Calculations on HfSTe in P3m1 with PBE+D3(BJ) yield a volume of 25.1 Å³ per atom. Calculations on a neutral cadmium monovacancy (V_Cd) (next to 3 Se and 1 Te) in trigonal Cd3SSeTe in P3m1 (24-atom supercell, elemental reference states) with PBE yield a formation energy of 2.70 eV. With PBE, we obtain for the neutral tin self-interstitial (Sn_i) in trigonal GeSi3C3Sn in P3m1 (32-atom supercell, elemental reference states) a formation energy of 3.93 eV. Calculations on the (11-20) surface of trigonal In3P2As in P3m1 (slab thickness = 8.5 Å) with PBE+D3(BJ) yield an electron affinity of 3.70 eV. With PBE, we obtain for the (010) surface of orthorhombic VPtNi in Imm2 (slab thickness = 5.5 Å) a work function of 4.49 eV. Calculations on the (11-20) surface of rhombohedral InAlPAs in R3m (slab thickness = 4.1 Å) with RPBE yield an electron affinity of 3.45 eV. Calculations on a chlorine substitutional on carbon (Cl_C) in Zr2CS MAX phase (1 in every 8 substituted) with MACE-MPA-0 (machine-learned potential) yield a substitution energy of 1.57 eV. With PBE, we obtain for the (010) surface of orthorhombic TaNbP2 in Pmm2 (slab thickness = 14.9 Å) a density of states within about 0.2 eV of the Fermi level of 0.394 states/eV per atom. With r2SCAN, we obtain for a tantalum substitutional on zirconium (Ta_Zr) in rhombohedral Zr2Rh4AlPb in R-3m (1 in every 8 substituted) a density of states within about 0.4 eV of the Fermi level of 0.512 states/eV per atom. Calculations on a scandium substitutional on tungsten (Sc_W) in trigonal WMo3Se2Te6 in P3m1 (1 in every 4 substituted) with rVV10 (remark: doubtful) yield a substitution energy of -1.47 eV. With PBE+D3(BJ), we obtain for a freestanding sheet of monoclinic TiSnSe4 in C2/m (1-layer-thick film) a mean distance to the nearest neighbour of 2.600 Å, a height between the outermost atoms of 3.182 Å, a lattice constant a of 3.598 Å and a lattice constant b of 6.538 Å. Calculations on a neutral gallium monovacancy (V_Ga) (next to 4 P) in tetragonal Ga3P2As in I-4m2 (simulation box of 30 atoms) with r2SCAN (remark: doubtful: the moment doesn't fit the electron count, so bands are partly filled on this k-mesh) yield a net spin moment of the cell of 1.189 μB and a largest spin moment on one atom of 0.082 μB.